Ba$_{2}$Sr$_{2}$Zn in I4/mmm, calcium incorporated on the barium sublattice, 25% Ca doping
functional: r2SCAN+D3(BJ)
DOS near E$_{F}$ (about ±0.4 eV): 1.039 states/eV per atom

CaScAuTe$_{3}$(001) in P2$_{1}$/m, 9.6 Å slab
functional: HISS
conduction band minimum below the vacuum level: 4.0 eV

V$_{4}$InGaC$_{2}$(11$\bar{2}$0) in P$\bar{6}$m2, 4.4 Å slab
functional: r2SCAN+rVV10
remark: doubtful: it includes the strain energy of another functional's geometry
E$_{surf}$: 2.6 J m-2

TaRh$_{2}$(001) in I4$_{1}$/amd, 6.0 Å slab
functional: r2SCAN+SOC
remark: doubtful: it includes the strain energy of another functional's geometry
E$_{surf}$: 2.9 J m-2

MgPt2Zn2Ga2 in R-3m, Ni substituting for Pt, 1 in 8
functional: v2-sregTM
DOS near E$_{F}$ (about ±0.4 eV): 0.274 states/eV per atom

ordered Ta$_{2.5}$Nb$_{0.5}$Rh in P$\bar{4}$m2, neutral vacant rhodium site, 32-atom supercell, elemental reference states
functional: r2SCAN+D3(BJ)
ΔE$_{f}$: 5.5 eV

ordered ZrS$_{1.75}$Se$_{0.25}$ in Cm, sheet, number of layers: 3
functional: LDA
E$_{vac}$ − E$_{VBM}$: 6.4 eV

SnI$_{2}$ in C2/m, sheet, 1L
functional: r2SCAN+rVV10
energy of cleavage: 0.2 J m-2

TiMo$_{2}$NbC$_{4}$ in P$\bar{1}$, neutral vacant carbon site (next to 3 Mo, 2 Nb and 1 Ti), 32-atom supercell, elemental reference states
functional: HSE06
remark: doubtful: it includes the strain energy of another functional's geometry
ΔE$_{f}$: -0.7 eV

Sc$_{8}$As$_{3}$Se$_{4}$ in C2/m, sulfur incorporated on the selenium sublattice (site 1 of 3), 25% S doping
functional: HSE06
DOS near E$_{F}$ (about ±0.4 eV): 0.357 states/eV per atom

Sc$_{2}$Zr$_{2}$N$_{3}$ in C2/m
functional: r2SCAN
enthalpy of formation: -1.8 eV/atom

Rh$_{3}$P$_{2}$ in C222, bismuth incorporated on the phosphorus sublattice, substitution level 1/12
functional: r2SCAN+D3(BJ)
DOS near E$_{F}$ (about ±0.4 eV): 0.388 states/eV per atom

BaPtGaSn$_{2}$ in I4mm, potassium incorporated on the barium sublattice, substitution level 1/5
functional: PBEsol
cell parameter a: 4.748 Å
length of lattice vector c: 10.89 Å
mean dopant–neighbour distance over the 17 closest atoms: 3.607 Å
change in average atomic volume: -0.069 %

Ba$_{2}$Rh$_{2}$Zn(11$\bar{2}$0) in R$\bar{3}$m, 4.4 Å slab
functional: PBEsol
work function φ: 2.7 eV

NaLi$_{2}$MoF$_{6}$ in R$\bar{3}$, oxygen incorporated on the fluorine sublattice, substitution level 1/24
functional: r2SCAN
net spin magnetisation per cell: 11 μB
maximum local spin moment: 1.989 μB

Mn$_{3}$Rh, (111) film, about 8 Å thick, with iron in place of the outermost manganese
functional: optPBE-vdW
remark: doubtful
magnetic moment per atom: 0.2 Bohr magnetons per atom

Nb$_{2}$B$_{3}$ in C2/c, aluminum incorporated on the boron sublattice (site 1 of 3), substitution level 1/30
functional: HSE06
DOS near E$_{F}$ (about ±0.4 eV): 0.241 states/eV per atom

Mo3W3Al8 in Amm2
functional: PET-MAD-S 1.6 (machine-learned potential)
average volume per atom: 15 Å^3/atom

CdHg2Zn2Se5 in Imm2
functional: Stillinger-Weber (force field)
average volume per atom: 26 Å^3/atom

SrSn$_{5}$Te$_{6}$(010) in C2/m, 6.7 Å slab
functional: r2SCAN
work function φ: 4.7 eV

ZrNiSi(11$\bar{2}$0) in P6$_{3}$mc, 8.0 Å slab
functional: HSE12s
DOS near E$_{F}$ (about ±0.2 eV): 0.354 states/eV per atom

Rb$_{2}$PdBr$_{4}$Cl$_{2}$ in I4/mmm, neutral palladium-on-bromine antisite, 36-atom supercell, elemental reference states
functional: LDA
remark: doubtful: it includes the strain energy of another functional's geometry
ΔE$_{f}$: 0.9 eV

Hf5TiC6 in P-3m1, neutral B interstitial, 36-atom cell, from the pure elements
functional: PBEsol
ΔE$_{f}$: 1.1 eV

MgFe$_{6}$Ge$_{4}$(10$\bar{1}$1) in R$\bar{3}$m, 4.2 Å slab
functional: r2SCAN
remark: doubtful
work function φ: 4.6 eV

A15 Ta$_{3}$Sn
functional: r2SCAN+SOC
DOS near E$_{F}$ (about ±0.4 eV): 0.969 states/eV per atom

Zr$_{4}$WGe$_{3}$ in I4/mcm
functional: r2SCAN+rVV10
enthalpy of formation: -0.7 eV/atom

MgLaNO(100) in Pca2$_{1}$, 11.4 Å slab
functional: HISS
computed band gap: 3.0 eV

ScPt$_{6}$Zn in P4/mmm, silver incorporated on the zinc sublattice, substitution level 1/4
functional: HSE06
DOS near E$_{F}$ (about ±0.4 eV): 0.605 states/eV per atom

Sc$_{3}$Ir$_{2}$NiSn$_{3}$ in P$\bar{6}$2m, indium incorporated on the tin sublattice, 11.1% In doping
functional: HISS
DOS near E$_{F}$ (about ±0.4 eV): 0.248 states/eV per atom

MgAg$_{2}$TiSe$_{4}$ in I$\bar{4}$, neutral silver-on-titanium antisite, supercell size: 32 atoms
functional: PBEsol+DMFT
long-time d-shell moment in the paramagnet (maximum over sites): 0.000 μB
largest equal-time local magnetic moment of any d shell: 1.446 μB

CsLiTlBi in R3m, antimony incorporated on the bismuth sublattice, substitution level 1/8
functional: evGW0@r2SCAN
computed largest energy gap near the Fermi level: 0.753 eV
computed HOMO-LUMO gap: 0.753 eV

Ag$_{5}$In in R3m, tin incorporated on the indium sublattice, substitution level 1/4
functional: r2SCAN+rVV10
remark: doubtful
DOS near E$_{F}$ (about ±0.4 eV): 0.242 states/eV per atom